crystal & space group & system & functional & remark & E_surf [J/m2] \\
\hline
tetragonal PtRh4Ti5(110) & P4/mmm & 8.2 Å film & HSE06 & doubtful: it includes the strain energy of another functional's geometry & 2.05 \\
NbCuSn & Pnma & (010) surface, 7.8 Å film & r2SCAN & - & 1.71 \\
Pb2Sn2S3Te & P-1 & (100) surface, 6.9 Å film & HSE06 & doubtful: it includes the strain energy of another functional's geometry & 0.49 \\
trigonal In2Ti6O(10-10) & P-3m1 & 20.3 Å film & MACE-MPA-0 (machine-learned potential) & - & 1.45 \\